{"formula": "InGaZnO4 in the amorphous state", "case": "O atom (bonded to 1 In and 2 Ga; 3.19 Å from the defect) at interstitial H (charge +1; as a hydroxyl; nearest metals Ga at 2.4 Å, Ga at 2.6 Å, In at 2.7 Å, In at 2.8 Å and In at 2.8 Å)", "xc": "r²SCAN", "remark": "not checked against measurements; a learned potential made the glass; without the cell's charged background, about 0.2 eV higher per unit of positive charge; with the core hole its sign may differ", "initial-state O 1s core-level shift (CLS) from the mean O binding energy in the defect-free film [eV]": -0.38, "initial-state O 1s core-level shift (CLS) from the same atom's binding energy in the pristine structure [eV]": 0.20}